DFT results

| formula | space group | system | method | remark | result |
|---|---|---|---|---|---|
| MoPt2-type WPt2 | - | - | DFT (LDA) | - | mean density of states in a window of roughly ±0.2 eV centred on EF 0.560 states/eV per atom; average vF 5.613 10⁵ m/s |
| RuCo2GeSi2 | P4mm | - | DFT-PBEsol | - | mean density of states in a window of roughly ±0.2 eV centred on EF 0.639 states/eV per atom; spin polarization near the Fermi level -26.88 %; modulus of rigidity (Hill average) 50.40 GPa; Young's modulus (Voigt–Reuss–Hill average) 139.9 GPa; elastic stiffness constant C11 309.5 GPa; elastic stiffness constant C12 201.6 GPa |
| VNiGa(11-20) surface | P-6m2, No. 187 | slab thickness = 8.1 Å | HSE03 | - | mean density of states in a window of roughly ±0.2 eV centred on EF 0.837 states/eV per atom |
| MnGaGe(001) surface | I4/mmm, No. 139 | slab thickness = 23.0 Å | DFT-HSE06 | - | mean density of states in a window of roughly ±0.2 eV centred on EF 0.308 states/eV per atom; spin polarization near the Fermi level -16.94 %; maximum local spin moment 3.652 Bohr magnetons |
| Ag8In | I4/mmm | - | r2SCAN+D3(BJ)-ATM | - | mean density of states in a window of roughly ±0.2 eV centred on EF 0.258 states/eV per atom |
| La3Pt2Si4(001) surface | C2/m, No. 12 | slab thickness = 8.3 Å | r2SCAN+SOC | - | mean density of states in a window of roughly ±0.2 eV centred on EF 0.793 states/eV per atom |
| Au2Ni3Sn2 | R-3m | - | DFT-r2SCAN | - | mean density of states in a window of roughly ±0.2 eV centred on EF 0.444 states/eV per atom |
| Co2NiSi3(11-20) surface | P-3m1, No. 164 | slab thickness = 7.8 Å | DFT-r2SCAN | - | mean density of states in a window of roughly ±0.2 eV centred on EF 0.628 states/eV per atom |
| CaPtH4 | - | (001)-oriented slab, thickness t ≈ 10 Å (ordered-cell indices), Br substitution at the outermost H sites | DFT-PBEsol | - | mean density of states in a window of roughly ±0.2 eV centred on EF 0.212 states/eV per atom |
| Mg2PdSn2 | - | (101)-oriented slab, thickness t ≈ 9 Å (ordered-cell indices), Cd substitution at the outermost Mg sites | DFT-PBEsol | - | mean density of states in a window of roughly ±0.2 eV centred on EF 0.242 states/eV per atom |
| Hf4C2SbAs(11-20) surface | P-6m2, No. 187 | slab thickness = 8.4 Å | DFT-r2SCAN | - | mean density of states in a window of roughly ±0.2 eV centred on EF 0.352 states/eV per atom |
| Ti4MoC4(001) surface | I4/m, No. 87 | slab thickness = 4.3 Å | r2SCAN+SOC | - | mean density of states in a window of roughly ±0.2 eV centred on EF 0.244 states/eV per atom |
| VPt3(0001) surface | P63/mmc, No. 194 | slab thickness = 4.5 Å | AM05 | - | mean density of states in a window of roughly ±0.2 eV centred on EF 1.030 states/eV per atom; spin polarization near the Fermi level 21.75 %; maximum local spin moment 0.293 Bohr magnetons |
| Sc2PdCu2(101) surface | P4/mbm, No. 127 | slab thickness = 12.3 Å | DFT-r2SCAN | - | mean density of states in a window of roughly ±0.2 eV centred on EF 0.758 states/eV per atom |
| WCr(001) surface | P4/nmm, No. 129 | slab thickness = 18.0 Å | DFT (LDA) | - | mean density of states in a window of roughly ±0.2 eV centred on EF 0.927 states/eV per atom |
| L12 MnPd3 | Pm-3m | (111) surface, 11.1 Å film | DFT (LDA) | doubtful | mean density of states in a window of roughly ±0.2 eV centred on EF 1.047 states/eV per atom |
| CaRhSb2(100) surface | P4/nmm, No. 129 | slab thickness = 4.3 Å | DFT-PBEsol | doubtful | mean density of states in a window of roughly ±0.2 eV centred on EF 0.843 states/eV per atom |
| TaCo4Al5(101) surface | P4/mmm, No. 123 | slab thickness = 8.3 Å | DFT (LDA) | - | mean density of states in a window of roughly ±0.2 eV centred on EF 0.705 states/eV per atom |
| Ba2PtNi | R3m, No. 160 | - | DFT-r2SCAN | - | mean density of states in a window of roughly ±0.2 eV centred on EF 0.587 states/eV per atom; average vF 2.920 10⁵ m/s; spin polarization near the Fermi level -20.67 %; maximum local spin moment 0.359 Bohr magnetons |
| Mg4Au3As | R-3m, No. 166 | - | DFT-PBEsol | - | mean density of states in a window of roughly ±0.2 eV centred on EF 0.298 states/eV per atom |
| Y5Ir2 | - | (001)-oriented slab, around 7 Å in thickness | HSE12+SOC | - | mean density of states in a window of roughly ±0.2 eV centred on EF 0.668 states/eV per atom |
| CoPt2Ni2Si4 | P3m1, No. 156 | - | DFT-r2SCAN | - | mean density of states in a window of roughly ±0.2 eV centred on EF 0.437 states/eV per atom |
| SrLaAg2Ge2(11-20) surface | P-3m1, No. 164 | slab thickness = 9.1 Å | DFT-r2SCAN | - | mean density of states in a window of roughly ±0.2 eV centred on EF 0.641 states/eV per atom |
| Y5Ru4Ni | P4/mmm | (110) surface, 4.8 Å film | r2SCAN+rVV10 | doubtful | mean density of states in a window of roughly ±0.2 eV centred on EF 0.642 states/eV per atom |